Calculated properties

Compound; Case; Functional; Distance from the Nb atom to its nearest neighbour, F (charge +2) [Å]; Displacement of the Nb atom from the lattice site (charge +2) [Å]; Distance from the Nb atom to its nearest neighbour, F (charge +1) [Å]; Displacement of the Nb atom from the lattice site (charge +1) [Å]; Distance from the Nb atom to its nearest neighbour, F (charge 0) [Å]; Displacement of the Nb atom from the lattice site (charge 0) [Å]
alpha-aluminium fluoride; niobium atom occupying an aluminum lattice site; hybrid DFT (HSE06); 1.88; 0.00; 1.95; 0.00; 2.02; 0.00